Simulation summary

Ti₂HfSb, (001)-oriented film, about 8 Å thick (on the ordered crystal's own axes) | HISS | DOS within ~0.2 eV of E_F 0.673 states/eV per atom
Ga₂Pd₄ScMg(101̄0) surface (R3̄m), 3.8 Å film | DFT-PBEsol | DOS within ~0.2 eV of E_F 0.461 states/eV per atom
AlAu₂Pd₂(001) surface (I4/mmm), 9.0 Å film | DFT (LDA) | DOS within ~0.2 eV of E_F 0.273 states/eV per atom
AlZn₂PdY₄(101̄0) surface (R3̄m), 4.3 Å film | DFT-HSE06 | DOS within ~0.2 eV of E_F 0.856 states/eV per atom
Ru₃W(100) surface (I4/mmm), 5.7 Å film | optB88-vdW (remark: doubtful) | DOS within ~0.2 eV of E_F 1.202 states/eV per atom
TlAgO₂ (R3̄m) | r2SCAN+D4 | DOS within ~0.2 eV of E_F 0.216 states/eV per atom | average Fermi velocity 2.108 10⁵ m/s
CoV₁₁(001) surface (Immm), 18.4 Å film | DFT-r2SCAN | DOS within ~0.2 eV of E_F 1.217 states/eV per atom
Ba4Rh2AuZn (P-6m2), (11-20) surface, 6.8 Å film | DFT-r2SCAN (remark: doubtful) | DOS within ~0.2 eV of E_F 0.622 states/eV per atom
Ru6Al5P (Immm), (001) surface, 12.5 Å film | HSE12s | DOS within ~0.2 eV of E_F 0.437 states/eV per atom
PtSr₂I, (010)-oriented film, about 9 Å thick (on the ordered crystal's own axes) | DFT-r2SCAN | DOS within ~0.2 eV of E_F 0.440 states/eV per atom
AgPd₂V(110) surface (P4/mmm), 9.8 Å film | DFT-PBEsol | DOS within ~0.2 eV of E_F 0.834 states/eV per atom
PdRhHf₄ (Cmmm) | DFT-r2SCAN | DOS within ~0.2 eV of E_F 0.587 states/eV per atom
AgRhTi₄ (P4/mmm) | HISS | DOS within ~0.2 eV of E_F 0.402 states/eV per atom
ordered Sc₂In₀.₅Al₀.₅, (112̄0)-oriented film, about 7 Å thick, with Ga for the outermost Al | DFT (LDA) | DOS within ~0.2 eV of E_F 1.435 states/eV per atom
SnTi₂N(112̄0) surface (P6₃/mmc), 4.7 Å film | DFT-HSE06 | DOS within ~0.2 eV of E_F 0.441 states/eV per atom
IrSrBN(100) surface (P4/nmm), 13.1 Å film | DFT-PBEsol | DOS within ~0.2 eV of E_F 0.488 states/eV per atom